DFT results

Within r2SCAN meta-GGA, C14 Cr2Ti (space group P63/mmc) (under biaxial strain of -2.25% in the (10-10) plane) is found to have a c of 7.609 angstrom, a density of 6.507 g/cm3, an average distance from each atom to its closest neighbor of 2.476 angstrom, a shortest Ti nearest-neighbour distance of 2.722 angstrom, a distance from Ti to its farthest first-shell neighbor of 2.997 angstrom and an out-of-plane strain normal to (10-10) of 2.087 %. In experiments on unstrained Cr2Ti (γ2, hexagonal high-temperature form, P63/mmc), a = 4.932, c = 7.961 Å (X-ray diffraction).
CoPdCu4Zn6 (space group I4/mmm) was studied in PET-OMat-S (machine-learned potential), where its cell volume per atom equals 13.1 Å³ per atom.